Simulation summary

Calculations on an ordered monolayer of the phosphonic acid C6H7O3P (R-PO(OH)2 → RPO3H* + H*, R = phenyl, H* on a surface anion) on clean rutile SnO₂(110) with rev-vdW-DF2 (remark: not checked against measurements; sensitive to the slab's thickness; a small difference, which magnifies errors; at one density or more, a proton has passed between the heads, so the equation gives their average form; at one density or more, protons moved, so the layer isn't quite the equation's product) yield a ΔE per added molecule (2.33 → 3.11 molecules/nm², ΔE < 0 favorable) of -2.3 eV.
With BEEF-vdW on rev-vdW-DF2 geometries, we obtain for an ordered monolayer of the carboxylic acid C12H24O3 (R-COOH → RCOO* + H*, R = 11-hydroxyundecyl, H* on a surface anion) on clean rutile TiO₂(110) (remark: not checked against measurements; sensitive to the slab's thickness; a small difference, which magnifies errors; at one density or more, not every molecule is bonded to the surface; at one density or more, protons moved, so the layer isn't quite the equation's product) a ΔE per added molecule (3.49 → 5.23 molecules/nm², ΔE < 0 favorable) of -1.2 eV.
Calculations on an ordered monolayer of the phosphonic acid C18H39O3P (R-PO(OH)2 → RPO3H* + H*, R = octadecyl, H* on a surface anion) on bare tetragonal SrTiO3(001), SrO-ended with r²SCAN+rVV10 on rev-vdW-DF2 geometries (remark: not checked against measurements; a small difference, which magnifies errors; at one density or more, protons moved, so the layer isn't quite the equation's product; at one density or more, includes a rearrangement of the surface) yield a ΔE per added molecule (2.20 → 3.30 molecules/nm², ΔE < 0 favorable) of -4.5 eV and a ΔE per added molecule (3.30 → 4.95 molecules/nm², ΔE < 0 favorable) of -3.7 eV.
With rev-vdW-DF2, we obtain for an ordered monolayer of the amine C10H6F17N (R-NH2 → RNH2*, R = 1H,1H,2H,2H-perfluorodecyl) on adsorbate-free AlN(101̄0) (remark: not checked against measurements; a small difference, which magnifies errors; at one density or more, protons moved, so the layer isn't quite the equation's product) a ΔE per added molecule (2.16 → 2.59 molecules/nm², ΔE < 0 favorable) of -3.3 eV and a ΔE per added molecule (2.59 → 3.24 molecules/nm², ΔE < 0 favorable) of -3.0 eV.
With BEEF-vdW on rev-vdW-DF2 geometries, we obtain for an ordered monolayer of the silanetriol C12H28O3Si (O-H* + R-Si(OH)3 → O-Si(OH)2R* + H2O, R = dodecyl) on hydroxylated m-HfO₂(1̄11), 2.3 terminal OH nm⁻² and 2.3 bridging OH nm⁻² (remark: not checked against measurements; the silanes aren't cross-linked; a small difference, which magnifies errors; at one density or more, protons moved, so the layer isn't quite the equation's product; at one density or more, includes a rearrangement of the surface) a ΔE per added molecule (2.29 → 4.58 molecules/nm², ΔE < 0 favorable) of -0.1 eV.
With BEEF-vdW on rev-vdW-DF2 geometries, we obtain for an ordered monolayer of the amine C10H6F17N (R-NH2 → RNH2*, R = 1H,1H,2H,2H-perfluorodecyl) on bare β-Ga₂O₃(010) (remark: not checked against measurements; the uncoated surface has a lower, rebuilt form; a small difference, which magnifies errors) a ΔE per added molecule (1.46 → 2.91 molecules/nm², ΔE < 0 favorable) of -1.9 eV.
With r²SCAN+rVV10 on rev-vdW-DF2 geometries, we obtain for an ordered monolayer of the phosphonic acid C12H27O3P (R-PO(OH)2 → RPO3* + H2, R = dodecyl) on clean Pt(111) (remark: not checked against measurements; a small difference, which magnifies errors) a ΔE per added molecule (3.75 → 4.28 molecules/nm², ΔE < 0 favorable) of -1.6 eV and a ΔE per added molecule (4.28 → 5.00 molecules/nm², ΔE < 0 favorable) of -0.6 eV.